Calculated properties

compound & space group & case & functional & remark & result \\
\hline
PtNi2F8 & C2/m & (110) slab, 10.8 Å thick & HSE & not the ground state & theoretical energy band gap 4.2 eV \\
Pt6Ge3Si & C2/m & neutral Pt-on-Ge antisite (8-fold site), 30-atom supercell, referenced to the pure elements & SevenNet-l3i5 (machine-learned potential) & - & formation energy 1.0 eV \\
HgZn2S2Te & Imm2 & - & PET-MAD-S 1.6 (machine-learned potential) & - & average volume per atom 24 Å^3/atom \\
In2AgMnSe4 & I-42m & - & GGA-PBEsol & - & N(E) within ~0.4 eV of EF 0.316 states/eV per atom; near-EF spin polarization -52.01 %; largest local spin magnetic moment μ_spin 3.920 Bohr magnetons \\
SnGe3 & Imm2 & (010) slab, H-terminated 6.8 Å slab & HSE & - & theoretical energy band gap 0.6 eV \\
V3Nb4C2N5 & Imm2 & - & HSE12s & - & largest local spin magnetic moment μ_spin 1.648 Bohr magnetons \\
Zn5MgGeO8 & Immm & - & GGA-PBEsol & - & direction-averaged optical dielectric constant 4.401; direction-averaged n(0) 2.098 \\
CuMn4Ti5 & P4/mmm & - & GGA-PBEsol & - & N(E) within ~0.2 eV of EF 0.981 states/eV per atom; near-EF spin polarization -20.61 %; largest local spin magnetic moment μ_spin 0.776 Bohr magnetons \\
InMn5Ti3 & Imm2 & - & GGA-PBEsol & - & average volume per atom 13 Å^3/atom \\
Zr6N5 & C2/m & C at the N position (site 1 of 3), substituted fraction x = 1/15 & r2SCAN+D3(BJ)-ATM & doubtful: it includes the strain energy of another functional's geometry & substitution energy 1.4 eV \\
Pt2CaGeSi & P4/nmm & (100) slab, 10.6 Å thick & vdW-DF3-opt2 & doubtful: it includes the strain energy of another functional's geometry & surface energy per unit area 1.1 J/m^2 \\
VTi3C2N2 & C2/m & (010) slab, 6.0 Å thick & GGA-PBEsol & - & theoretical energy band gap 0.0 eV \\